Computed values

CHGNet 0.3.0 (machine-learned potential) gives NiGa₂SnO₆ (P6̄m2) a lowest optical phonon frequency at Γ (imaginary shown as negative) of -97.28 cm-1.
GGA-PBEsol gives YGa2InN4 (P2/m) a lowest optical phonon frequency at Γ (imaginary shown as negative) of 84.26 cm-1.
SevenNet-0 (machine-learned potential) gives Ag₃Br₂I (P6̄m2) a lowest optical phonon frequency at Γ (imaginary shown as negative) of -30.62 cm-1.
PET-OMat-S (machine-learned potential) gives Hf3Si3N8 (R3) a lowest optical phonon frequency at Γ (imaginary shown as negative) of 86.58 cm-1.
PBE+D3(BJ) gives AlBN₂ (P6̄m2) (pressurized to 4.5 GPa) a lowest optical phonon frequency at Γ (imaginary shown as negative) of -190.4 cm-1.
GFN1-xTB (tight binding) predicts that platinum disulfide (PtS₂) (P3̄m1) (+3% strain along the [11̄00] axis, no transverse cell relaxation) has a lowest optical phonon frequency at Γ (imaginary shown as negative) of -313.5 cm-1.
GGA-PBEsol gives NiCuAl₂ (P4/mmm) (+1.2% (001) biaxial strain) a lowest optical phonon frequency at Γ (imaginary shown as negative) of 151.6 cm-1.
GGA-PBE gives ScAlN2 (P3m1) a lowest optical phonon frequency at Γ (imaginary shown as negative) of 201.7 cm-1 and a relative permittivity εr (electronic contribution, averaged over directions) of 5.878.